## otherwise clean Si(001)-2×1 under −1.5% in-plane strain, reaction SiH2Cl* → SiH2* + Cl* (decomposition of an adsorbed fragment; the group's Cl moves to a surface Si atom that is three or more bonds from its site, and its Si atom bonds to a surface Si atom that is two bonds from its site) at the two atoms of one dimer (Si-SiH2Cl and Si-Cl), 2.29 nm² cell
rev-vdW-DF2//r2SCAN+rVV10 results
remark: r2SCAN+rVV10 missed its lab check on barriers; a state with two lone dangling bonds may have a lower, spin-polarized form
activation barrier: 0.51 eV
reverse barrier: 0.82 eV

## interstitial H₂ molecule in 2:2:1 amorphous In-Ga-Zn oxide (ratio In:Ga:Zn), mean over sites beside voids
HSE06 (relaxed in HSE06) + transition-state theory with r2SCAN prefactors results
remark: a learned potential made the glass; not checked against measurements
log10 of the lowest-barrier hop's rate per second (charge 0, from H2 to one H on metal and a hydroxyl, at 100 °C): 3.6
log10 of the lowest-barrier hop's rate per second (charge 0, from H2 to one H on metal and a hydroxyl, at 250 °C): 6.0
log10 of the lowest-barrier hop's rate per second (charge 0, from H2 to one H on metal and a hydroxyl, at 400 °C): 7.3

## gaseous MnCl3, name: manganese trichloride
CCSD(T)//ωB97X-D3(BJ) results
remark: not checked against measurements; spin-contaminated
anion vertical detachment energy: 5.54 eV

## amorphous InGaZnO_x (In/Ga/Zn molar ratio 2/1/2), O atom (bonded to 1 In, 1 Ga and 2 Zn; 3.65 Å from the defect) at interstitial H (charge -1; as a hydroxyl; nearest metals Ga at 2.5 Å, Ga at 2.6 Å, Zn at 2.7 Å, Zn at 2.7 Å and Zn at 3.0 Å)
HSE06 on r2SCAN geometries results
remark: such values missed their lab check; a learned potential made the glass; it may ionize in a larger cell; metals trap two of the electrons, and in HSE06 such forms are almost never as stable as charge +1; includes a lasting rearrangement of the glass
quadrupole coupling C_Q of ¹⁷O: 4.01 MHz

## amorphous Al₂O₃ film on amorphous SiO₂, Al atom (bonded to 4 O at 1.70 to 1.85 Å; 4.4 Å from the defect's centre; 1.2 Å into the amorphous Al2O3 from the interface) at interstitial H (charge +1; 0.4 Å into the amorphous Al2O3 from the interface) in a stack
HSE06 results
remark: one small model of the interface
intrinsic-atomic-orbital (IAO) charge of Al (ground state): 1.38 e

## Mo(C₆H₆)₂ adsorbed on the Mo/N-terminated (001) surface of β-Mo₂N
optB88-vdW//rev-vdW-DF2 results
remark: the same calculation in rev-vdW-DF2 missed its lab check
adsorption energy (negative if bound): -1.64 eV
formation energy (against Mo(s), CH4(g) and H2(g)): 12.51 eV

## LaAlO₃ in the amorphous state, reaction La-O + HF → La-F + H-O of one molecule with one La-O bond, at one 2.5 Å bond picked as typical, with the attacked La bonded to 8 O, and the leaving O to 1 Al and 3 La at angles of 92°, 98° and 104° to the bond
r2SCAN+rVV10 results
remark: a learned potential made the glass
theoretical gap of the cell at Γ (before the molecule comes): 3.95 eV

## GaP in F-43m, As on Ga's site at the intrinsic stacking fault on (111), charge 0, relative to its site in the bulk
PBEsol on rescaled r2SCAN geometries (VASP) results
remark: not checked against measurements
site energy (0.4 Å from the fault's middle towards the cation face, in hexagonal stacking): -0.195 eV
site energy (2.8 Å from the fault's middle towards the anion face, in hexagonal stacking): -0.039 eV

## Y-doped wurtzite Al₀.₆₇Sc₀.₃₃N with Y on 4.17% of cation sites, stress-free, one quasi-random Al30Sc16Y2N48 cell
LDA results
remark: not checked against measurements
lattice constant a: 3.281 Å
lattice constant c: 4.914 Å

## the reaction CH3C(CH2)(CH3)NH2* → CH3C(CH)(CH3)NH2* + H* on Ru(0001)
rev-vdW-DF2 results
remark: not checked against measurements
reaction energy (each species adsorbed separately): -0.33 eV

## an antiparallel bilayer of HfS2 sliding from AbC AcB to AbC BaC stacking, at -2% biaxial strain, sites lettered from the bottom, anions in capitals
rev-vdW-DF2 results
remark: not checked against measurements
lattice constant (fixed at the lone layer's with this strain): 3.545 Å
change in the electrostatic potential step (vacuum above minus below): -133.1 mV
switchable 2D polarization (half the magnitude of the change in the vertical dipole per area): 0.589 pC/m
2D elastic constant C11 of one layer: 94.2 N/m
2D elastic constant C12 of one layer: 19.5 N/m

## amorphous Si3N4 with 4.3 NH2 and 4.3 NH per nm², inhibitor layer of methanethiol (bound by MeSH + NH2* → CH3S* + NH3), 1.16 nm² cell
ωB97M-V//r2SCAN+rVV10 results
remark: r2SCAN+rVV10 missed its lab check on layers' densities and losses; one patch of a glass that a learned potential made; the slab has a lower form; this layer may not form
saturation coverage (until sites run out or further molecules gain over 0.5 eV less than the first): 3.4 molecules per nm²

## SiO₂/GaN (polar faces), O atom (bonded to 3 Si at 1.72 to 1.81 Å; 4.6 Å from the defect's centre; 3.0 Å into the amorphous SiO2 from the interface at the Ga face (0001) of GaN) at an O vacancy (charge +2; 1.2 Å into the amorphous SiO2 from the interface at the Ga face (0001) of GaN) in a stack
PBEsol ΔSCF on HSE06 geometries results
remark: atoms' shifts narrowly missed their lab check; one small model of the interface; atoms move off their sites
core-level O 1s binding-energy shift (relative to the same atom without the defect): 2.65 eV
initial-state part of the O 1s shift (relative to the same atom without the defect): 2.98 eV
final-state (screening) part of the O 1s shift (relative to the same atom without the defect): -0.33 eV

## the gas-phase dissociation ZnMe → Zn + CH3
B2GP-PLYP-D3(BJ)//ωB97X-D3(BJ) results
remark: not checked against measurements
bond dissociation energy at 0 K: 0.61 eV

## amorphous Ta₂O₅ with 4.7 OH/nm², MoOF4 adsorbed, 1.27 nm² cell, gas at 10 Pa
transition-state theory on r2SCAN+rVV10 results
remark: not checked against measurements; includes a surface proton's move; one patch of a glass that a learned potential made; the slab has a lower form
log10 of the equilibrium fractional coverage by the intact molecule, ignoring reactions (250 °C): 0.0

## bare Pt(111), O atom (in Cl2MoO; bonded to Mo) of the adsorbed product of the step MoO2Cl2 → MoOCl2* + O*, coverage 0.94 per nm²
r2SCAN+rVV10 results
remark: the program warned about the relaxation's electronic state; the product may have lower forms
bond length O-Mo: 1.66 Å
height above the adsorbate-free surface's top heavy atom: 3.0 Å

## aqueous-phase W–O bond scission via O-attack of NH₂OH on the WO₃ model cluster WO₂(OH)-OWO₂OH, 3 further explicit waters, etchant at 1 mol/L, a path on which the metal first binds the new group
LC-ωPBE-D3(BJ)/SMD//B3LYP-D4 results
remark: this method missed its lab check; includes the metal's uptake of water; the metal may hold too few waters; forms with a further bridge, which can be much lower, were left out
Gibbs energy of the reactant complex relative to the separated reactants (25 °C): -44.5 kJ/mol
Gibbs energy of the first transition state relative to the separated reactants (W-O forms and H transfer, 25 °C): -27.9 kJ/mol
Gibbs energy of the first intermediate relative to the separated reactants (with the bond whole and a new group other than water on the metal, 25 °C): -60.6 kJ/mol
Gibbs energy of the second transition state relative to the separated reactants (H transfer, 25 °C): -16.3 kJ/mol
Gibbs energy of the second intermediate relative to the separated reactants (with the bond whole and a new group other than water on the metal, 25 °C): -34.7 kJ/mol
Gibbs energy of the product complex relative to the separated reactants (25 °C): 7.0 kJ/mol

## AlN(0001), with three F for every four top Al atoms, etch step *AlF + HF(g) → *AlF-F + H (on 1 N) (HF splitting its H-F bond), at a site with one N that starts bonded to Al at 1.91, Al at 1.91, Al at 1.91 and Al at 1.91 Å, 1.00 nm² cell
r2SCAN+rVV10 results
remark: not checked against measurements; a higher saddle may lie on the way; the polar slab has an unscreened field; the saddle covers only a later part of the step; the saddle covers only part of the step
reverse barrier: 0.79 eV

## hydroxylated monoclinic ZrO2(-111), with 4.5 bridging OH per nm², reaction [C2H3O2]* + MoCl5 → Cl* + [C2H3O2]MoCl4* at a full inhibitor layer of acetic acid (bound by AcOH + OH* → C2H3O2* + H2O; 4.5 per nm²), 1.33 nm² cell, gas at 10 Pa
transition-state theory on HSE06-D3(BJ)//r2SCAN+rVV10 results
remark: not checked against measurements; an unconfirmed saddle; other bonds change too; with estimated vibrations
log10 of the rate constant of the reaction from the adsorbed state in s⁻¹ (400 °C): 5.7

## low-cristobalite SiO₂(101) carrying 4.9 single (non-geminal) silanols per nm², reaction OH* + BuSH → SBu* + H2O (BuSH = butanethiol), 1.63 nm² cell, gas at 10 Pa
transition-state theory on optB88-vdW//r2SCAN+rVV10 results
remark: r2SCAN+rVV10 missed its lab check on sticking probabilities
log10 of the net rate per site in s⁻¹, ignoring competing reactions (150 °C): -10.7
log10 of the net rate per site in s⁻¹, ignoring competing reactions (250 °C): -9.0
log10 of the net rate per site in s⁻¹, ignoring competing reactions (350 °C): -7.8
log10 of the net rate per site in s⁻¹, ignoring competing reactions (450 °C): -6.9

## TiSi2 in Fddd, C54 structure, axes b < a < c, in tension along [100], other stresses relaxed
PBEsol results
remark: not checked against measurements
engineering tensile strain at the peak stress: 13.2 %

## SiBCN glass (H atomic fraction 8%, model stoichiometry Si₂₈B₂₄N₅₄C₈H₁₀), reaction B-N + H2 → B-H + H-N of one molecule with one B-N bond, at one 1.44 Å bond picked for a low product, with the attacked B bonded to 2 N and 1 C, and the leaving N to 1 H and 2 B at angles of 104° and 114° to the bond
transition-state theory on r2SCAN+rVV10 results
remark: not checked against measurements; the glass is a bond-switching model; this glass's gap and easiest reactions may be those of defects; may be several orders of magnitude too high; a higher saddle may lie on the way; no tunnelling or back reaction
log10 of the rate constant in s⁻¹ (once the molecule is beside the bond, 25 °C): -13.0
log10 of the rate per bond in s⁻¹ (in equilibrium with the gas at 1 bar, 25 °C): -20.6

## interstitial H near the interface of nitrided SiO2 on 4H-SiC(11-20), 1.5 Å into the amorphous SiO2 from interface 2, bonded to 1 N at charge +1, bonded to 1 Si at charge -1
HISS results
remark: one site in one model; shallow levels aren't counted; its depth differs with its charge
stable charge with the Fermi level at the VBM of 4H-SiC: 1 e
stable charge with the Fermi level at the CBM of 4H-SiC: -1 e

## Ge1 Ru1 Ti1 in Ima2, r2SCAN structure, axes c < a < b
r2SCAN results
product ρλ of resistivity and mean free path (constant mean free path, along a): 24.0 ×10⁻¹⁶ Ω m²
product ρλ of resistivity and mean free path (constant mean free path, along b): 84.5 ×10⁻¹⁶ Ω m²
product ρλ of resistivity and mean free path (constant mean free path, along c): 59.0 ×10⁻¹⁶ Ω m²
product ρλ of resistivity and mean free path (constant mean free path, from the conductivity's mean over directions): 42.6 ×10⁻¹⁶ Ω m²